Calculated properties

GeIr$_{12}$Sn$_3$ (P-42m); r²SCAN-L (remark: doubtful: it includes the strain energy of another functional's geometry); mixing energy relative to Ir$_3$Ge and Ir$_3$Sn in the I4/mcm structure 33.98 meV per atom